Q: What does r²SCAN give for GdZn in Pm-3m?
A: The unscreened plasma energy of free electrons is 4.40 eV, the lowest plasmon is 12.87 eV, the sunlight absorbed by an opaque piece is 44 %, the daylight through a 10 nm film is 24 % and the mean interband ε2 from 800 to 2500 nm is 25.

Q: What does r²SCAN give for YMgAg4Al2 in R-3m, no. 166?
A: The electrons per atom (filled shells, Y 4d) is 2.2, the band centre from the Fermi level (filled shells, Y 4d) is -2.11 eV, the electrons per atom (filled shells, Ag 4d) is 9.8, the band centre from the Fermi level (filled shells, Ag 4d) is -5.53 eV, the electrons per atom (filled shells, Al 3p) is 2.9 and the band centre from the Fermi level (filled shells, Al 3p) is -2.82 eV.